- SiO2 (amorphous, 4.1 surface OH per nm²), N atom (bonded to 2 C and Zr, and to Si of the surface) of intact adsorbed Zr(NMe2)4, adsorbate coverage of 0.69 per nm²: r2SCAN+rVV10 (remark: one small patch, and a learned potential made the glass; the surface is metastable, as it has a lower form; at best metastable, as a reacted form is lower) nitrogen–carbon bond length 1.47 Å, nitrogen–zirconium bond length 2.32 Å, adsorbate–surface N–Si bond length 1.93 Å, height along the surface normal, measured from the adsorbate-free slab's topmost heavy atom 0.5 Å
- amorphous Ga-Zn oxide (Ga:Zn = 2:1), Zn atom (bonded to 4 O at 1.93 to 2.05 Å), defect-free, quenched sample 1: r2SCAN with semicore states (remark: such values missed their lab check; a learned potential made the glass) ⁶⁷Zn quadrupole coupling constant (C_Q) -26.8 MHz
- F segregant at the N-terminated Rh(111)/WC-type TaN(0001) coincidence interface, most open Rh site, solute density 1/1.00 nm⁻², coincidence cell 16:13, twist 13.9°, ε(TaN) = 1.5%, 1.5%: r2SCAN (remark: not checked against measurements; an idealized interface, with no sites tried inside the TaN) E_seg vs. substitutional solute in bulk Rh (E_seg < 0: segregation favored) -0.29 eV
- Ge(100)-2×1 covered by OH and H (one each per dimer), same-side OH arrangement along the dimer row, reaction O-H* + BCl3 → O-BCl2* + HCl (first ligand exchange), 1.28 nm² surface cell: r2SCAN+rVV10 zero-point vibrational contribution to the activation energy out of the adsorbed precursor state -0.02 eV, zero-point vibrational contribution to the energy of the activated complex, relative to the separated reactants 0.02 eV, zero-point correction to E_ads before reaction 0.05 eV, change in the reaction energy on including ZPE, for separated reactants going to separated products -0.09 eV
- gaseous IrH2Cl, name: chlorodihydridoiridium: binary-encounter-Bethe (BEB) theory on Hartree-Fock orbitals with an ωB97M-V threshold (remark: not checked against measurements; Hartree-Fock's electronic state may differ from DFT's) total electron-impact ionization cross section at 10 eV 0.211 Å², total electron-impact ionization cross section at 12 eV 0.768 Å², total electron-impact ionization cross section at 15 eV 2.00 Å², total electron-impact ionization cross section at 20 eV 4.57 Å², total electron-impact ionization cross section at 30 eV 7.72 Å², total electron-impact ionization cross section at 50 eV 10.1 Å²
- low-density non-crystalline InGaZnO4 (mass density 5.24 g/cm³), O atom (bonded to 2 In and 1 Ga at 1.82 to 2.12 Å), pristine structure from quench run 4: r2SCAN (remark: such values missed their lab check; a learned potential made the glass) ¹⁷O quadrupole coupling C_Q (eQV_zz/h) 5.65 MHz, asymmetry parameter η of the electric field gradient tensor 0.41
- Mo(C6H6)(CO)3(ads) → Mo(C6H6)(CO)2(ads) + CO(ads) on O-covered Mo(110), initial O coverage 11.4 atoms nm⁻², surface cell area 1.75 nm²: harmonic transition-state theory on RPBE//rev-vdW-DF2 (remark: the layer has a lower arrangement that the search missed; the layer rearranges into a higher form than its reference, and a lower one may exist) log10(sr) at 300 °C, with sr the reactive sticking coefficient without blocking by the layer -23.3
- gaseous AlMe(dmae), name: (2-dimethylaminoethoxo)(methyl)aluminium: PBE0-D3(BJ)//ωB97X-D3(BJ) (remark: not checked against measurements) vertical ionisation energy (VIE) 6.06 eV, adiabatic ionization energy 4.95 eV, vertical EA -0.10 eV, EA (adiabatic) 0.26 eV, VDE of the anion 0.63 eV
- TiN [Fm-3m], densely packed B-step with triangular microfacets on the N termination of the (111) surface, vicinal (332), terrace width = 13.8 Å, step height = 1 layer, unreconstructed, minimum-energy edge termination (PBEsol, midpoint μ), CN_min = 3 (N), N deficit vs bulk + terraces = 0.67 atoms/period: LDA on rescaled PBEsol geometries (remark: the same calculation in r2SCAN+rVV10 missed its lab check; the unreconstructed terrace may be unstable against steps) formation energy per step period at the center of the chemical potential range bounded by the pure elements -756 meV, step formation energy β per unit length (chemical potentials halfway between the elemental limits) -255.8 meV/Å, formation energy per step period at the chemical potential of elemental titanium -2209 meV, formation energy per step period at the chemical potential of elemental nitrogen 696 meV
- interstitial O in amorphous In-Ga-Zn-O with an In:Ga:Zn atomic ratio of 10:1:1, site of a peroxide dumbbell at defect charge 0, one O lying 1.87 Å from Ga and 2.24 Å from In, its partner 2.21 and 2.30 Å from two In atoms: HISS (remark: a learned potential made the glass; not checked against measurements, and a related check on crystals missed; a single hole may be bound too weakly; one site in one model) effective electron–electron correlation energy U -1.40 eV
- cyclo[CH(SiCl2)CHCHCHCH] adsorbed on Sc/Si-terminated ScSi(010) (axes c < a < b): optB88-vdW//rev-vdW-DF2 (remark: the same calculation in rev-vdW-DF2 missed its lab check; the program warned about an electronic state) formation energy w.r.t. HCl(g) + SiH4(g) + CH4(g) + H2(g) 1.54 eV
- C-doped SiGe (F-43m, 7.3×10²⁰ cm⁻³, 3.12% of Ge sites substituted), atomically ordered alloy, neutral dopants on a regular lattice, r2SCAN cell of the dopant-free crystal, SOC off: LAK on r2SCAN geometries (remark: not checked against measurements) free carriers per dopant in the host bands 0.00
- perovskite (BaTiO3)_8 containing 6 substitutional Ca at Ba positions, single quasirandom supercell, lattice fixed at its zero-stress parameters, P42mc phase, a ≤ b ≤ c in pseudocubic notation, single-domain state at 0 K: r2SCAN+rVV10 with PBEsol's Born charges and ε∞ (remark: this method missed its lab check; the perovskite cell's tilts and polarity may come from its cation order; the cell is polar, so this may be a frozen ferroelectric's response) large-signal εr (E ∥ b, ±1 MV/cm) 151, b-axis polarization induced by an electric field of 1 MV/cm 13.28 μC/cm², dielectric energy density at an applied field of 1 MV/cm in the b direction 5.74 J/cm³
- krypton–barium neutral-atom pair in isolation, lowest potential curve found, separated-atom asymptote set to zero: scalar-relativistic LDA (remark: not checked against measurements) interatomic potential at 1.4 Å 64.01 eV, interatomic potential at 1.5 Å 46.20 eV, interatomic potential at 1.6 Å 32.94 eV, interatomic potential at 1.8 Å 16.80 eV, interatomic potential at 2 Å 8.509 eV, interatomic potential at 2.2 Å 4.199 eV
- baddeleyite-type HfO2, La_{Hf}–H_{i}, N↑ − N↓ equivalent to 1 μB at q = -1 and 0 μB at q = -2, higher-lying local minimum at q = -1: DD-r2SCAN (remark: one charge is never the lowest (negative U); the host also self-traps holes; such barriers missed their lab check, and real ones can be far lower) Marcus activation energy for hole capture by the defect in charge state -2 0.16 eV
- lone lead atom on a free-standing one-layer 1H-MoS2 membrane with one vacant S column (two S atoms missing), adsorbed state, 79-atom supercell of the sheet: HSE06+rVV10 on r2SCAN+rVV10 geometries absolute HOMO level on the vacuum scale, atom side -5.53 eV, absolute LUMO level on the vacuum scale, atom side -4.53 eV